Calculated properties

When the reaction Ru(C5H5)* + H2 → RuH(C5H5)* + H* (with that H on an atom that held the fragment) on methylated amorphous SiO2 (a model of SiOCH), with 2.8 Si-CH3 and 1.4 OH per nm², carrying the product of O-H* + RuCp2 → O-Ru(C5H5)* + CpH (in-plane cell area 1.45 nm²) is calculated with ωB97M-V//r2SCAN+rVV10 (remark: not checked against measurements; one patch of a glass that a learned potential made; the slab may have a lower form), the barrier height measured from the adsorbed state is 1.00 eV, the transition-state level, with the zero of energy at the separated reactants is 0.54 eV and the reaction energy from the separated reactants to the adsorbed products is 0.31 eV.